First-principles data

Q: What does HSE give for Rh_Co⁰ (site 1 of 2) in RhCo2Ni3Al6 [Amm2] (periodic cell with 24 atoms)?
A: The density of states within about 0.4 eV of the Fermi energy is 0.293 states/eV per atom.

Task: estimate the r²SCAN result for ZrNbN2 [P63mc].
Answer: density of states within about 0.4 eV of the Fermi energy 0.365 states/eV per atom

Task: estimate the optB88-vdW result for a neutral P-on-Al antisite (site 2 of 3) in GaAl3PSb3 [R3m] (32-atom cell).
Answer: density of states within about 0.4 eV of the Fermi energy 0.104 states/eV per atom

Task: estimate the DFT-LDA result for Ir_Ti (6-fold site) in titanium monoxide (TiO) [P-62m] (site fraction 1/18).
Answer: density of states within about 0.4 eV of the Fermi energy 0.242 states/eV per atom